{"formula": "CaMg2Mn2(CN2)5", "sg": "C2/m", "xc": "r²SCAN+rVV10", "effective mass of electrons [m_0]": 1.73}
{"formula": "ZnGa4SnSi3O15", "sg": "P21/m", "case": "carriers: electrons", "xc": "HSE06 with spin-orbit coupling where it matters, over all directions", "effective mass of electrons [m_0]": 0.47}
{"formula": "BaMgO2", "sg": "P3121", "xc": "HSE06 with spin-orbit coupling where it matters, over all directions", "effective mass of electrons [m_0]": 0.45}
{"formula": "Mg4MnO5", "sg": "I4/m", "xc": "r²SCAN+rVV10", "effective mass of electrons [m_0]": 0.37}
{"formula": "Mg3ZnO4", "sg": "Cmmm", "xc": "HSE06 with spin-orbit coupling where it matters, over all directions", "effective mass of electrons [m_0]": 0.33}
{"formula": "silicon carbide", "sg": "Pnnm", "expt.": "SiC (α, wurtzite, P63mc): electron mass = 0.6 m_e", "xc": "r²SCAN, without spin-orbit coupling, over all directions", "effective mass of electrons [m_0]": 0.37}
{"formula": "GeSi2O6", "sg": "Pnma", "xc": "r²SCAN+rVV10, without spin-orbit coupling, over all directions", "effective mass of electrons [m_0]": 0.46}
{"formula": "AlSi2C2N", "sg": "Cmc21", "xc": "r²SCAN, without spin-orbit coupling, over all directions", "effective mass of electrons [m_0]": 0.41}
{"formula": "GaAl2N3", "sg": "Cmc21", "xc": "r2SCAN", "effective mass of electrons [m_0]": 0.30}
{"formula": "MgSnF6", "sg": "P-31c", "xc": "r²SCAN+rVV10, without spin-orbit coupling, over all directions", "effective mass of electrons [m_0]": 0.64}
{"formula": "PbAs2O6", "sg": "P-31m", "xc": "HSE06 with spin-orbit coupling where it matters, over all directions", "effective mass of electrons [m_0]": 0.38}
{"formula": "ZnGa4GeSi3O15", "sg": "P21/m", "case": "carriers: electrons", "xc": "HSE06 with spin-orbit coupling where it matters, over all directions", "effective mass of electrons [m_0]": 0.48}
{"formula": "Ga3Al2O6(AsO4)", "sg": "R-3", "xc": "r²SCAN+rVV10", "effective mass of electrons [m_0]": 0.41}
{"formula": "Cs2AgYCl6", "sg": "Fm-3m", "xc": "r²SCAN+rVV10", "effective mass of electrons [m_0]": 1.14}
{"formula": "delafossite NdCuO2", "xc": "r²SCAN, over all directions", "effective mass of electrons [m_0]": 0.65}
{"formula": "Pb15Zr16O45(TeO3)", "sg": "P1", "xc": "r²SCAN, without spin-orbit coupling, over all directions", "effective mass of electrons [m_0]": 0.45}